DFT results

Compound; Symmetry; Functional; Remark; Formation energy referenced to the P-62m phases of PdRuSi and PdPtSi [meV/atom]
Pd3Ru2PtSi3; Amm2; LAK; doubtful: it includes the strain energy of another functional's geometry; -7.125